According to DFT-HSE06, extra C atom at an interstitial site near the amorphous Al<sub>2</sub>O<sub>3</sub>/amorphous InGaZn<sub>4</sub>O<sub>7</sub> interface (3.5 Å into the amorphous InGaZn4O7 from interface 2, bonded to 3 O at charge +4, bonded to 1 In + 2 O at charge +2) (remark: one site in one model; shallow levels aren't counted; includes a wider rearrangement of the stack) has an equilibrium charge state for E<sub>F</sub> = E<sub>VBM</sub> of a-InGaZn<sub>4</sub>O<sub>7</sub> of 4 e and a thermodynamically stable charge state for E<sub>F</sub> at the a-InGaZn<sub>4</sub>O<sub>7</sub> CBM of 2 e.